Calculated properties

HfO$_{6}$RuSr$_{2}$ (I4/m, tetragonal)
functional: DFT-r2SCAN
volume: 12.9 Å³ per atom

Al$_{3}$C$_{4}$Y$_{5}$ (P4/mbm, tetragonal)
functional: DFT-r2SCAN
volume: 17.4 Å³ per atom

Ag2TeO5 (Cc)
functional: DFT-r2SCAN
volume: 13.6 Å³ per atom

AgAlGeS$_{4}$ (I$\bar{4}$, tetragonal)
functional: DFT-r2SCAN
volume: 22.7 Å³ per atom

Ca$_{2}$NPZn (P2$_{1}$/m, monoclinic)
functional: DFT-r2SCAN
volume: 18.7 Å³ per atom

BeCdSe$_{2}$ (Pna2$_{1}$, orthorhombic)
functional: DFT-r2SCAN
volume: 22.2 Å³ per atom

LaAu3Sc4O12 (Im-3)
functional: DFT-r2SCAN
volume: 12.1 Å³ per atom

MgSeTeZn (R3m, rhombohedral)
functional: r²SCAN+rVV10
volume: 27.3 Å³ per atom